DFT results

When Cu on Hf's site in HfSiO4 (I41/amd) (charge -2, spin 1/2, about C2v symmetry, nucleus: O with 1 Si at 1.63 Å and 2 Hf at 2.11 to 2.30 Å, 4.49 Å from the atom with the most spin, mean of 2 alike) is calculated with r²SCAN on HSE06 geometries (remark: in a test radical the isotropic part was over 25% off the all-electron value), the isotropic hyperfine parameter a for ¹⁷O is -3.12 MHz and the anisotropic ¹⁷O hyperfine coupling constant b (A∥ = a + 2b) is -1.21 MHz.

When the transition state of the gas-phase protolysis Ti(CH3)2Cp2 + HI → Ti(CH3)Cp2I + CH4 (elementary reaction 1 of 2 in the spin-singlet route) is calculated with ωB97X-D3(BJ), the r_Ti–C (bond cleaved in the reaction) is 2.21 Å, the Mayer bond order of the reaction's scissile Ti–C bond is 0.89, the r_H–I (bond cleaved in the reaction) is 1.80 Å, the Mayer bond order of the reaction's scissile H–I bond is 0.68, the separation of the titanium and iodine atoms between which the reaction forms a bond is 4.07 Å and the Ti-I Mayer bond order (bond formed by the reaction) is 0.12.